{"compound": "Sr4CdHgAs4", "space_group": "Cm", "method": "r2SCAN", "ΔHf [eV atom⁻¹]": -1.1}
{"compound": "TiW2C2", "space_group": "Immm", "method": "optB86b-vdW", "DOS near EF (about ±0.2 eV) [states/eV per atom]": 0.424}
{"compound": "Mn3HgTe4 (manganese mercury telluride)", "space_group": "No. 1", "system": "under uniaxial strain of +3% in the [010] direction", "method": "r2SCAN", "maximum first-shell Hg–neighbour separation r_max [Å]": 2.861, "average transverse strain [%]": -0.944}
{"compound": "Ga2AlN2As", "space_group": "No. 156", "system": "at 2 GPa", "method": "r2SCAN", "a-axis lattice constant [Å]": 3.386, "unit-cell parameter c [Å]": 17.03, "density [g/cm^3]": 5.291, "average nearest-neighbor distance [Å]": 2.012, "d_min(Ga–first shell) [Å]": 1.945, "maximum first-shell Ga–neighbour separation r_max [Å]": 2.028}
{"compound": "Zr3SeTe5", "space_group": "No. 156", "method": "LDA", "DOS near EF (about ±0.2 eV) [states/eV per atom]": 0.293}
{"compound": "CsHf2N3 (cesium hafnium nitride)", "space_group": "No. 164", "method": "PBEsol", "directionally averaged long-wavelength refractive index": 2.837}
{"compound": "Mn-Fe-Al compound MnFeAl2", "space_group": "No. 123", "method": "LDA", "remark": "doubtful: it includes the strain energy of another functional's geometry", "ΔHf [eV atom⁻¹]": -0.3}
{"compound": "ordered Si0.5Ge0.5", "space_group": "No. 186", "system": "+1% biaxial strain in (10-10), no Poisson relaxation", "method": "PET-MAD-S 1.6 (machine-learned potential)", "lowest zone-center optical phonon frequency (negative if imaginary) [1/cm]": 65.27}